Calculated properties

bare molybdenum(110), reaction MoO2Cl2 → MoOCl2* + O* at a full inhibitor layer of 1,3-diisopropylimidazol-2-ylidene (bound by IiPr → C9H15N2* + ½ H2; 2.0 per nm²), cell footprint 1.54 nm², gas pressure set to 10 Pa by transition-state theory on r2SCAN+rVV10 (remark: not checked against measurements; from a constrained structure, not a true saddle; other bonds change too; the adsorbed precursor is ionized, so this holds only at about one per cell; the inhibitors move aside, over an unknown barrier; the product can fall back, so it assumes a further step that takes 1 s; the reference layer relaxed to a lower form; the top may be a constrained point on the way into the layer; with estimated vibrations) → log10 of the site-normalised net rate (s⁻¹) at 250 °C, parallel reactions not considered 4.2, log10 of the site-normalised net rate (s⁻¹) at 400 °C, parallel reactions not considered 4.2
bare ruthenium(0001), reaction AlEt3 → AlEt2* + Et* (AlEt3 = triethylaluminium) at a full inhibitor layer of butanethiol (bound by BuSH → C4H9S* + ½ H2; 5.7 per nm²), cell footprint 1.57 nm², gas pressure set to 10 Pa by transition-state theory on rev-vdW-DF2//r2SCAN+rVV10 (remark: not checked against measurements; from a constrained structure, not a true saddle; the inhibitors move aside, over an unknown barrier; with estimated vibrations) → log10 of the first-order rate constant for reaction of the adsorbed species, in s⁻¹, at 250 °C -25.3
amorphous HfO2 (6.7 OH·nm⁻²) following chemisorption of Ru(chd)(CO)3 as Ru(chd)(CO)2* + CO, reaction Ru(chd)(CO)2* + H2 → RuH(CO)2(chd·H)* (and then RuC8H10O2 leaves to the gas), cell footprint 1.19 nm², gas pressure set to 10 Pa by transition-state theory on r2SCAN+rVV10 (remark: not checked against measurements; a higher saddle may lie on the way; a lower path may exist; one patch of a glass that a learned potential made) → log10 of the pre-exponential factor for the reaction from the adsorbed state in s⁻¹ at 250 °C 12.1, log10 of the first-order rate constant for reaction of the adsorbed species, in s⁻¹, at 250 °C 4.1
bare TiN(100) slab, reaction AlHMe2 → C2H6Al* + H* (by C-H scission, on the surface's metal atoms; AlHMe2 = hydridodimethylaluminium) at a full inhibitor layer of butanethiol (bound by BuSH → C4H9S* + ½ H2; 5.6 per nm²), less one molecule per cell,, cell footprint 1.78 nm², gas pressure set to 10 Pa by transition-state theory on rev-vdW-DF2//r2SCAN+rVV10 (remark: not checked against measurements; from a constrained structure, not a true saddle; the inhibitors move aside, over an unknown barrier; the reference layer relaxed to a lower form; with estimated vibrations) → Arrhenius activation energy E_a with the adsorbed state as initial state, T = 250 °C 1.23 eV, log10 of the first-order rate constant for reaction of the adsorbed species, in s⁻¹, at 250 °C 1.3, log10 of the reaction probability at 250 °C -9.7
bare tungsten(110), reaction MoCl5 → MoCl4* + Cl* at a full inhibitor layer of (dimethylamino)dimethyl(3,3,3-trifluoropropyl)silane (bound by SiMe2(C2H4CF3)(NMe2) → SiC6H13NF3* + CH3*; 1.3 per nm²), less one molecule per cell,, cell footprint 1.48 nm², gas pressure set to 10 Pa by transition-state theory on rev-vdW-DF2//r2SCAN+rVV10 (remark: not checked against measurements; a higher saddle may lie on the way; an unconfirmed saddle; with estimated vibrations) → log10 of the first-order rate constant for reaction of the adsorbed species, in s⁻¹, at 400 °C 11.1
amorphous SiO2 slab terminated by 4.1 F per nm², reaction MoOCl4 → MoOCl4* (with its Mo=O added across a bond of the surface's Si, which opens), cell footprint 1.45 nm², gas pressure set to 10 Pa by transition-state theory on ωB97M-V//r2SCAN+rVV10 (remark: r2SCAN+rVV10 missed its lab check on sticking probabilities; a higher saddle may lie on the way; one patch of a glass that a learned potential made; the product can fall back, so it assumes a further step that takes 1 s; the slab has a lower form; with estimated vibrations) → log10 of the site-normalised net rate (s⁻¹) at 150 °C, parallel reactions not considered -19.1, log10 of the site-normalised net rate (s⁻¹) at 250 °C, parallel reactions not considered -18.1, log10 of the site-normalised net rate (s⁻¹) at 350 °C, parallel reactions not considered -17.5, log10 of the site-normalised net rate (s⁻¹) at 450 °C, parallel reactions not considered -17.0
bare copper(100), reaction [C4H9S]* + Hf(NMe2)4 → NMe2* + [C4H9S]Hf(NMe2)3* (Hf(NMe2)4 = tetrakis(dimethylamido)hafnium) at a full inhibitor layer of butanethiol (bound by BuSH → C4H9S* + ½ H2; 5.9 per nm²), 1.01 nm² of surface per supercell by r2SCAN+rVV10 (remark: not checked against measurements; a product has no bond to the surface, and might desorb; a surface atom is drawn up, over an unknown barrier) → ΔE, separated reactants → adsorbed products 1.73 eV
bare cobalt(0001), reaction HfCp2Cl2 → C10H9Cl2Hf* + H* (by C-H scission; HfCp2Cl2 = dichlorobis(cyclopentadienyl)hafnium), cell footprint 0.84 nm², gas pressure set to 10 Pa by transition-state theory on r2SCAN+rVV10 (remark: this method missed its lab check on sticking probabilities; crowded by its periodic images; the adsorbed molecule has a nearly broken bond; with estimated vibrations) → Arrhenius activation energy E_a with the adsorbed state as initial state, T = 250 °C 0.62 eV, log10 of the pre-exponential factor for the reaction from the adsorbed state in s⁻¹ at 250 °C 12.0, log10 of the first-order rate constant for reaction of the adsorbed species, in s⁻¹, at 250 °C 6.1
amorphous MoO3 with 4.1 OH per nm² (a model of molybdenum's native oxide), carrying the product of O-H* + Ru(EtCp)2 → O-Ru(EtCp)* + EtCpH, reaction Ru(EtCp)* + H2 → RuH(EtCp)* + H* (with that H on an atom that held the fragment), 1.46 nm² of surface per supercell by r2SCAN+rVV10 (remark: not checked against measurements; from a constrained structure, not a true saddle; one patch of a glass that a learned potential made; the reference surface relaxed to a lower form) → ΔE‡ (from the adsorbed state) 0.73 eV, transition-state energy relative to the separated reactants 0.64 eV
hydroxylated monoclinic ZrO2(-111), with 4.5 bridging OH per nm², carrying the product of Ru(chd)(CO)3 → Ru(chd)(CO)2* + CO, reaction Ru(chd)(CO)2* + H2 → RuH(CO)2(chd·H)*, 1.33 nm² of surface per supercell by optB88-vdW//r2SCAN+rVV10 (remark: not checked against measurements; other bonds change too; the adsorbed and transition states count from slightly different forms of the surface; the reference surface relaxed to a lower form; the saddle may be that of another motion) → ΔE‡ (from the adsorbed state) 0.90 eV
hydroxylated rutile SnO2(110), with 4.7 terminal OH and 4.7 bridging OH per nm², RuO4 adsorbed, 1.29 nm² of surface per supercell by transition-state theory on rev-vdW-DF2//r2SCAN+rVV10 (remark: not checked against measurements; sensitive to the slab's thickness) → lg(k_des/s⁻¹), molecular desorption, T = 150 °C 12.5
hydroxylated wurtzite ZnO(0001), with 5.6 bridging OH per nm², reaction [C6H5N]H* + Hf(NMe2)4 → [C6H5N]Hf(NMe2)3* + HNMe2 (Hf(NMe2)4 = tetrakis(dimethylamido)hafnium) at a full inhibitor layer of aniline (bound by aniline + OH* → C6H6N* + H2O; 4.9 per nm²), 1.44 nm² cell, gas at 10 Pa by transition-state theory on r2SCAN+rVV10 (remark: not checked against measurements; from a constrained structure, not a true saddle; the polar slab has an unscreened field; with estimated vibrations) → log10 of the pre-exponential factor for the reaction from the adsorbed state in s⁻¹ at 250 °C 7.7, log10 of the first-order rate constant for reaction of the adsorbed species, in s⁻¹, at 250 °C -63.6
Cl-passivated Si(100)-2×1 with each dimer atom bonded to one Cl, reaction RuO4 → RuO3* + O* (opening one of the surface's Si-Si bonds, with one of its O inserted into a bond of the surface), cell footprint 1.18 nm², gas pressure set to 10 Pa by transition-state theory on optB88-vdW//r2SCAN+rVV10 (remark: r2SCAN+rVV10 missed its lab check on sticking probabilities; a higher saddle may lie on the way; a lower, reacted state exists; a structure isn't fully relaxed; other bonds change too; the product isn't quite the equation's) → log10 of the site-normalised net rate (s⁻¹) at 150 °C, parallel reactions not considered 4.3, log10 of the site-normalised net rate (s⁻¹) at 250 °C, parallel reactions not considered 4.3, log10 of the site-normalised net rate (s⁻¹) at 350 °C, parallel reactions not considered 4.2, log10 of the site-normalised net rate (s⁻¹) at 450 °C, parallel reactions not considered 4.2
NH2/NH-terminated amorphous Si3N4 (4.3 NH2/nm², 4.3 NH/nm²), reaction N-H* + Ru(EtCp)2 → N-Ru(EtCp)* + EtCpH (Ru(EtCp)2 = bis(ethylcyclopentadienyl)ruthenium) at a full inhibitor layer of phenol (bound by phenol → C6H5O* + H*; 1.7 per nm²), cell footprint 1.16 nm², gas pressure set to 10 Pa by transition-state theory on r2SCAN+rVV10 (remark: not checked against measurements; its edge-sharing tetrahedra may be unusually reactive; one patch of a glass that a learned potential made; the slab has a lower form; with estimated vibrations) → Arrhenius activation energy E_a with the adsorbed state as initial state, T = 250 °C 2.63 eV, log10 of the pre-exponential factor for the reaction from the adsorbed state in s⁻¹ at 250 °C 12.9, log10 of the first-order rate constant for reaction of the adsorbed species, in s⁻¹, at 250 °C -12.4, log10 of the reverse rate constant in s⁻¹ at 250 °C 7.3, E_A (Arrhenius) for volatile product desorption at 250 °C 0.82 eV, log10 of the product desorption prefactor in s⁻¹ (250 °C) 18.4
amorphous InGaZnO4 with 6.9 OH per nm², reaction HfCp(NMe2)3 → Hf(C5H5)(NMe2)2* + NMe2* (with further changes of bonds; HfCp(NMe2)3 = (cyclopentadienyl)tris(dimethylamido)hafnium), 1.16 nm² cell, gas at 10 Pa by transition-state theory on HSE06-D3(BJ)//r2SCAN+rVV10 (remark: r2SCAN+rVV10 missed its lab check on sticking probabilities; a lower path may exist; crowded by its periodic images; one patch of a glass that a learned potential made; other bonds change too; the product can fall back, so it assumes a further step that takes 1 s; the slab has a lower form; with estimated vibrations) → log10 of the site-normalised net rate (s⁻¹) at 150 °C, parallel reactions not considered -12.2, log10 of the site-normalised net rate (s⁻¹) at 250 °C, parallel reactions not considered -9.8, log10 of the site-normalised net rate (s⁻¹) at 350 °C, parallel reactions not considered -8.3, log10 of the site-normalised net rate (s⁻¹) at 450 °C, parallel reactions not considered -9.3
bare a-Al2O3, reaction HfCl4 → HfCl3* + Cl* at a full inhibitor layer of aniline (bound by aniline → C6H6N* + H*; 2.7 per nm²), 1.11 nm² of surface per supercell by HSE06-D3(BJ)//r2SCAN+rVV10 (remark: not checked against measurements; one patch of a glass that a learned potential made) → transition-state energy relative to the separated reactants 0.35 eV, ΔE‡ (from the adsorbed state) 1.83 eV, shift of the transition-state energy by the inhibitor, inhibited less uninhibited surface, each at its best site 3.14 eV
OH-terminated wz-CoO(0001), 5.7 bridge-bonded OH per nm², a model for cobalt's native oxide, reaction Mo(PhEt)2 → C16H19Mo* + H* (by C-H scission; Mo(PhEt)2 = bis(ethylbenzene)molybdenum), 1.40 nm² of surface per supercell by r2SCAN+rVV10 → length of the new H-O bond in the product 0.99 Å, length of the new C-Co bond in the product 2.04 Å
Si-OH/Ge-H-terminated Si0.5Ge0.5(100), every dimer having OH on its Si and H on its Ge, on alternate sides of the row, inhibitor layer of aniline (bound by aniline → C6H6N* + H*, opening a bond of the surface), 1.22 nm² of surface per supercell by HSE06-D3(BJ)//r2SCAN+rVV10 (remark: r2SCAN+rVV10 missed its lab check on layers' densities and losses; this layer may not form) → mean reaction energy of the molecules added between 0 and 0.8 per nm² -0.93 eV
H-passivated Ge(100)-2×1 with each dimer atom bonded to one H, reaction AsH3 → AsH2* + H*, cell footprint 1.28 nm², gas pressure set to 10 Pa by transition-state theory on optB88-vdW//r2SCAN+rVV10 (remark: r2SCAN+rVV10 missed its lab check on sticking probabilities; with estimated vibrations) → log10 of the first-order rate constant for reaction of the adsorbed species, in s⁻¹, at 250 °C -5.5
bare CoSi2(111) with the surface stacking sequence Si/Co/Si, reaction Hf(NMe2)4 → C8H23HfN4* + H* (by C-H scission; Hf(NMe2)4 = tetrakis(dimethylamido)hafnium) at a full inhibitor layer of butanethiol (bound by BuSH → C4H9S* + H*; 3.6 per nm²), cell footprint 1.10 nm², gas pressure set to 10 Pa by transition-state theory on rev-vdW-DF2//r2SCAN+rVV10 (remark: not checked against measurements; a product has no bond to the surface, and might desorb; from a constrained structure, not a true saddle; with estimated vibrations) → log10 of the reverse rate constant in s⁻¹ at 250 °C 8.2